{"formula": "AcCl3", "sg": "P63/m", "xc": "HSE", "calculated min. direct gap [eV]": 6.38}
{"formula": "MnNiRb2Cl6", "sg": "P4/mmm, no. 123", "case": "double counting: following, kelvin: 600", "xc": "PBEsol+DMFT at 600 K, paramagnetic", "DMFT bandgap Eg in the PM phase [eV]": 4.1, "largest screened local moment along one axis from paramagnetic DMFT [μB]": 4.8, "largest DMFT instantaneous on-site magnetic moment (z component) [μB]": 4.84}
{"formula": "Ta4VB5", "sg": "Cmcm", "xc": "GGA-PBE", "volume per atom [A^3/atom]": 10.9}
{"formula": "oxovanadium(IV) hydroxide", "sg": "C2/c, no. 15", "measured": "density = 3.24 g/cm³ (duttonite, calculated from X-ray cell)", "xc": "r²SCAN+U", "density ρ [g/cm³]": 3.29, "energy relative to competing phases [meV atom⁻¹]": -9}
{"formula": "CuRhRuZr6", "sg": "I4cm, no. 108", "xc": "GGA-PBE", "net spin moment [Bohr magnetons per atom]": 0.00}
{"formula": "Mn4La2Ba2O11", "sg": "Cmmm, no. 65", "case": "double counting: fixed, kelvin: 600", "xc": "PBEsol+DMFT at 600 K with a fixed double counting, paramagnetic", "DMFT bandgap Eg in the PM phase [eV]": 0.4, "largest screened local moment along one axis from paramagnetic DMFT [μB]": 3.8, "largest DMFT instantaneous on-site magnetic moment (z component) [μB]": 3.95}
{"formula": "TiRhLiO4", "sg": "Pm, no. 6", "xc": "r²SCAN", "enthalpy of formation [eV/atom]": -2.25}
{"formula": "rhombohedral graphite (C)", "sg": "R-3m", "measured": "C (diamond, Fd-3m): formation enthalpy = 0.45 kcal/mol (298.16 K, relative to graphite)", "xc": "r²SCAN+rVV10", "enthalpy of formation [eV/atom]": 0.00}